crystal  symmetry  system  theory  result
zirconium molybdate (ZrMo₂O₈)  C2/c, monoclinic  Naᵢ defect  r²SCAN, against HSE06's band edges  defect's donor level, below the conduction-band bottom 0.89 eV; defect's deepest level, from the nearer band edge 0.89 eV
K₂TlIn₉Ga₆O₂₄  C2/m, monoclinic  -  r2SCAN  net magnetic moment 0.0 μB/atom
CaYAgHgO₄  P2/m, monoclinic  -  r2SCAN  volume 17 Å³/atom
Lu₂ZnGa₂O₇  P6₃mc, hexagonal  (11-21) surface  r2SCAN  surface energy 1.3 J/m2